Calculated properties

[transition-state theory on r²SCAN+rVV10] bare TiN(100) slab, reaction Ru(tmm)(CO)3 → Ru(tmm)(CO)2* + CO* (Ru(tmm)(CO)3 = tricarbonyl(trimethylenemethane)ruthenium) at a full inhibitor layer of phenylphosphonic acid (bound by PhPO3H2 → PC6H6O3* + ½ H2; 4.5 per nm²), less one molecule per cell,, lateral cell area 1.78 nm², under 10 Pa of gas (remark: not checked against measurements; a higher saddle may lie on the way; from a constrained structure, not a true saddle; with estimated vibrations): Arrhenius activation energy of the reaction from the adsorbed state at 250 °C = 2.60 eV, log10 of the prefactor of the reaction from the adsorbed state in s⁻¹ at 250 °C = 11.3, log10[k(250 °C)/s⁻¹] for the adsorbed precursor state reacting = -13.8, log10(k_−1/s⁻¹) for the reverse step at 250 °C = -8.0, log10 of the reaction probability at 250 °C = -26.6